Crystal & System & Functional & Remark & Average ion-clamped dielectric constant ε_∞ \\
\hline
Ge-substituted ZrO2 with the tetragonal P42/nmc structure and an Ge cation fraction of 6.25% & film constrained in plane to the (001) net of the polar phase, biaxially strained by -2%, own lowest-energy orientation, alloy modeled by one Zr30Ge2O64 SQS & r²SCAN+rVV10 & not checked against measurements & 5.05 \\
Hf0.75Zr0.25O2 (polar orthorhombic Pca2₁) doped with La on 6.25% of the cation sublattice and charge-balanced by vacancies on 1.56% of O sites & σ = 0, single SQS configuration, Hf23Zr7La2O63 & hybrid DFT (HSE06) & not checked against measurements & 4.45 \\
ZrO2 in the tetragonal P42/nmc structure with Ba replacing 3.12% of the cations, charge-balanced by vacancies on 1.56% of the O sites & film constrained in plane to the (001) net of the polar phase, biaxially strained by -3%, own lowest-energy orientation, alloy modeled by one Zr31BaO63 SQS & r²SCAN+rVV10 & not checked against measurements & 5.05 \\
tetragonal P42/nmc HfO2 containing 75 substitutional Zr atoms per 100 cation sites (dopants successively filling adjacent cation sheets normal to the polar phase's [100] direction) & Zr24Hf8O64 supercell, cell shape and volume relaxed to zero stress & DFT-PBEsol & not checked against measurements & 5.49 \\
monoclinic (P21/c) ZrO2 with Y on 6.25% of the cation sites and F on 3.12% of the anion sites & stress-free, one quasi-random Zr30Y2O62F2 cell & DFT (r2SCAN) & not checked against measurements & 4.73 \\
ZrO2:Sm (12.5 cat%) in the monoclinic P21/c phase with compensating V_O on 3.12% of sites & σ = 0, single SQS configuration, Zr28Sm4O62 & DFT-PBEsol & not checked against measurements & 5.15 \\
tetragonal (P42/nmc) ZrO2 with Lu on 18.8% of the cation sites and compensating vacancies on 4.69% of the O sites & stress-free, one quasi-random Zr26Lu6O61 cell & DFT (r2SCAN) & not checked against measurements; the tetragonal cell is distorted, and is tetragonal only on average; nearer to cubic than to tetragonal & 4.84 \\
(Sc, Ta) co-doped monoclinic Hf0.5Zr0.5O2 (P21/c) with 3.12% Sc and 3.12% Ta on the cation sites & σ = 0, single SQS configuration, Hf15Zr15ScTaO64 & DFT (LDA) & not checked against measurements & 5.17 \\
(Ge, Ti) co-doped monoclinic Hf0.5Zr0.5O2 (P21/c) with 3.12% Ge and 3.12% Ti on the cation sites & σ = 0, single SQS configuration, Hf15Zr15GeTiO64 & hybrid DFT (HSE06) & not checked against measurements & 4.42 \\
tetragonal P42/nmc ZrO2 co-doped with La on 3.12% of cation sites and Cl on 1.56% of anion sites & σ = 0, single SQS configuration, Zr31LaO63Cl & DFT-PBEsol & not checked against measurements; the tetragonal cell is distorted, and is tetragonal only on average & 5.51 \\
t-phase HfO2 (space group P42/nmc) & film constrained in plane to the (111) net of the polar phase, biaxially strained by +1%, in its own energetically favored orientation & r²SCAN+rVV10 & not checked against measurements & 4.75 \\
(La, Ta) co-doped monoclinic HfO2 (P21/c) with 6.25% La and 6.25% Ta on the cation sites & σ = 0, single SQS configuration, Hf28La2Ta2O64 & hybrid DFT (HSE06) & not checked against measurements & 4.31 \\
monoclinic ZrO2 in P21/c symmetry with an Ce fraction of 6.25% on the cation sites, dopants occupying neighbouring cation planes in turn, the planes normal to c of the polar phase & Zr30Ce2O64 supercell, cell shape and volume relaxed to zero stress & hybrid DFT (HSE06) & not checked against measurements & 4.57 \\
monoclinic (P21/c) Hf0.5Zr0.5O2 with S on 6.25% of the anion sites & σ = 0, single SQS configuration, Hf16Zr16O60S4 & r²SCAN+rVV10 & not checked against measurements & 5.22 \\
Ti-substituted HfO2 with the tetragonal P42/nmc structure and an Ti cation fraction of 6.25% & film constrained in plane to the (111) net of the polar phase, biaxially strained by -1%, own lowest-energy orientation, alloy modeled by one Hf30Ti2O64 SQS & DFT-PBEsol & not checked against measurements; the tetragonal cell is distorted, and is tetragonal only on average & 5.21 \\
ZrO2 (polar orthorhombic Pca2₁) doped with Ga on 6.25% of the cation sublattice and charge-balanced by vacancies on 1.56% of O sites & σ = 0, single SQS configuration, Zr30Ga2O63 & DFT (r2SCAN) & not checked against measurements & 4.96 \\
Pca2₁ HfO2 with Si on 6.25% of cation sites, the dopants filling neighbouring cation planes one after another along b & Hf30Si2O64 supercell, cell shape and volume relaxed to zero stress & DFT (LDA) & not checked against measurements & 5.06 \\
tetragonal (P42/nmc) ZrO2 doped with Sc on 6.25% of the cation sites, with compensating vacancies on 1.56% and uncompensated vacancies on 3.12% of the O sites & σ = 0, single SQS configuration, Zr30Sc2O61 & DFT (LDA) & not checked against measurements & 6.16 \\
tetragonal P42/nmc ZrO2 co-doped with Ta on 12.5% of cation sites and N on 6.25% of anion sites & σ = 0, single SQS configuration, Zr28Ta4O60N4 & hybrid DFT (HSE06) & not checked against measurements & 4.94 \\
P42/nmc-phase Hf0.5Zr0.5O2 with 3.12% Y and 3.12% Gd cation substitution, compensated by vacancies on 1.56% of the O sites & σ = 0, single SQS configuration, Hf15Zr15YGdO63 & DFT (LDA) & not checked against measurements & 5.35 \\
Sc,P-codoped polar orthorhombic HfO2 (Pca2₁) with 9.38% Sc and 9.38% P on the cation sites & σ = 0, single SQS configuration, Hf26Sc3P3O64 & hybrid DFT (HSE06) & not checked against measurements & 4.19 \\
ZrO2 in the polar orthorhombic Pca2_1 structure with Ga replacing 3.12% and Sc replacing 3.12% of the cations, charge-balanced by vacancies on 1.56% of the O sites & σ = 0, single SQS configuration, Zr30GaScO63 & DFT (r2SCAN) & not checked against measurements & 4.98 \\
Hf0.75Zr0.25O2 (polar orthorhombic Pca2₁) doped with Sr on 3.12% of the cation sublattice and charge-balanced by vacancies on 1.56% of O sites & σ = 0, single SQS configuration, Hf23Zr8SrO63 & DFT (LDA) & not checked against measurements & 5.19 \\
N-doped tetragonal (P42/nmc) Hf0.5Zr0.5O2 with N on 3.12% of anion sites and charge-compensating O vacancies on 1.56% of O sites & film constrained in plane to the (001) net of the polar phase, biaxially strained by 0%, own lowest-energy orientation, alloy modeled by one Hf16Zr16O61N2 SQS & DFT (LDA) & not checked against measurements & 5.46 \\
Ca,W-codoped polar orthorhombic Hf0.5Zr0.5O2 (Pca2₁) with 6.25% Ca and 6.25% W on the cation sites & σ = 0, single SQS configuration, Hf14Zr14Ca2W2O64 & hybrid DFT (HSE06) & not checked against measurements & 4.58 \\
(Al, W) co-doped monoclinic Hf0.5Zr0.5O2 (P21/c) with 12.5% Al and 6.25% W on the cation sites & σ = 0, single SQS configuration, Hf13Zr13Al4W2O64 & DFT (r2SCAN) & not checked against measurements & 4.65 \\
Hf0.5Zr0.5O2 (polar orthorhombic Pca2₁) doped with Pb on 3.12% of the cation sublattice and charge-balanced by vacancies on 1.56% of O sites & σ = 0, single SQS configuration, Zr16Hf15PbO63 & hybrid DFT (HSE06) & not checked against measurements & 4.61 \\
polar orthorhombic (Pca21) Hf0.5Zr0.5O2 with Cr on 18.8% of the cation sites and compensating vacancies on 4.69% of the O sites & stress-free, one quasi-random Hf13Zr13Cr6O61 cell & DFT (LDA) & not checked against measurements & 5.78 \\
tetragonal (P42/nmc) Hf0.5Zr0.5O2 doped with Al on 6.25% of the cation sites, with compensating vacancies on 1.56% and uncompensated vacancies on 3.12% of the O sites & σ = 0, single SQS configuration, Hf15Zr15Al2O61 & DFT (LDA) & not checked against measurements; the cell is held, and may deform if free & 5.79 \\
P42/nmc-phase Hf0.5Zr0.5O2 with 3.12% La and 3.12% Al cation substitution, compensated by vacancies on 1.56% of the O sites & σ = 0, single SQS configuration, Hf15Zr15LaAlO63 & DFT-PBEsol & not checked against measurements; the tetragonal cell is distorted, and is tetragonal only on average; the cell is held, and may deform if free & 5.31 \\
HfO2 in the tetragonal P42/nmc structure with Sc replacing 6.25% of the cations, charge-balanced by vacancies on 1.56% of the O sites & film constrained in plane to the (001) net of the polar phase, biaxially strained by -1%, own lowest-energy orientation, alloy modeled by one Hf30Sc2O63 SQS & DFT (LDA) & not checked against measurements & 5.19 \\
lanthanum-substituted tetragonal ZrO2 (P42/nmc) with a cation doping level of 12.5%, a compensating vacancy concentration of 3.12% of O sites and sequential dopant filling of adjacent cation layers parallel to (010) of the ferroelectric phase & Zr28La4O62 supercell, cell shape and volume relaxed to zero stress & hybrid DFT (HSE06) & not checked against measurements; the tetragonal cell is distorted, and is tetragonal only on average & 4.62 \\